First-principles data

La+Ta co-substituted Hf0.5Zr0.5O2 with the tetragonal P42/nmc structure (cation-site fractions: 6.25% La, 6.25% Ta), stress-free, one quasi-random Hf14Zr14La2Ta2O64 cell; r2SCAN+rVV10 (remark: this method missed its lab check); mean static permittivity (at fixed strain): 53.3; lowest principal static permittivity (at fixed strain): 22.1; middle principal static permittivity (at fixed strain): 68.4; highest principal static permittivity (at fixed strain): 69.5